Calculated properties

Q: What does HSE give for LiAuBi2Se4 in P2/m?
A: The calculated energy gap is 0.0 eV.

Q: What does HSE give for In2AlBN4 in Pm?
A: The calculated energy gap is 2.0 eV.